With optB86b-vdW, we obtain for Nb3In (P4/mmm) (remark: doubtful) an average electron speed at the Fermi level of 3.110 10⁵ m/s. Calculations on Br substituting for C (Br_C) in Nb₂AlC MAX phase (1/8 substitution) with PBEsol yield an energy of substitution of 5.36 eV. Calculations on the (010) surface of TiW (Cmme) (9.1 Å film) with LDA (remark: doubtful: it includes the strain energy of another functional's geometry) yield a γ_surf of 2.68 J/m2. Calculations on Zr substituting for Nb (Zr_Nb) in NbOBrI₂ (C2/m, monoclinic) (1/6 substitution) with PBEsol yield a calculated largest spacing between adjacent energy levels near the Fermi level of 0.622 eV and a calculated energy gap between occupied and unoccupied states of 0.000 eV.